Compound; Space group; Theory; net magnetization [Bohr magnetons per atom]
CsLiNi12Sb2O18; C2/m; r²SCAN+U; 0.0
ScHf3Ti5; P-62m; r2SCAN; 0.0
Ti4InAlN2; Pmmn; r2SCAN; 0.0
CsNbWO5F2; P21; r²SCAN+rVV10; 0.0